Computed values

crystal  method  computed band-gap energy [eV]
double perovskite LiLa2SbO6  HSE06 hybrid DFT  6.00